rhombohedral Mg3HgSe2Te2 [R3m]
functional: PBEsol
remark: without LO-TO splitting
highest optical phonon frequency at Γ: 300 cm⁻¹

hexagonal Fe3Cu [P6_3/mmc]
functional: r2SCAN
remark: without LO-TO splitting
highest optical phonon frequency at Γ: 281 cm⁻¹

trigonal W3MoS3Se5 [P3m1], at 3 GPa
functional: rVV10
remark: without LO-TO splitting
highest optical phonon frequency at Γ: 404 cm⁻¹

orthorhombic Ba2MgInZn2Ga4 [C222], -1% biaxial strain in the (001) plane
functional: PBEsol
remark: without LO-TO splitting
highest optical phonon frequency at Γ: 247 cm⁻¹

Pb2IrBiO6 [R-3]
functional: PBEsol
remark: without LO-TO splitting
highest optical phonon frequency at Γ: 631 cm⁻¹

rhombohedral Sr2HgO3 [R-3m]
functional: PET-OMat-S+D3(BJ) (machine-learned potential)
remark: without LO-TO splitting
highest optical phonon frequency at Γ: 648 cm⁻¹

rhombohedral Li4AgCl5 [R3m]
functional: PBEsol
remark: without LO-TO splitting
highest optical phonon frequency at Γ: 418 cm⁻¹

monoclinic Sc3AsS2Se4 [Cm], +2.25% uniaxial strain along [010]
functional: HSE06+D3(BJ)
remark: without LO-TO splitting
highest optical phonon frequency at Γ: 339 cm⁻¹

Zr2Pt2Se7Te [P3m1]
functional: HSE06+D3(BJ)
remark: without LO-TO splitting
highest optical phonon frequency at Γ: 279 cm⁻¹

cubic CoN [F-43m], -4.5% uniaxial strain along [110], other dimensions held
functional: r2SCAN
remark: without LO-TO splitting
highest optical phonon frequency at Γ: 697 cm⁻¹

ZrSSe [R-3m]
functional: r2SCAN+D3(BJ)
remark: without LO-TO splitting
highest optical phonon frequency at Γ: 330 cm⁻¹

monoclinic PdTa2S4Se2 [C2/m]
functional: r2SCAN+D3(BJ)
remark: without LO-TO splitting
highest optical phonon frequency at Γ: 375 cm⁻¹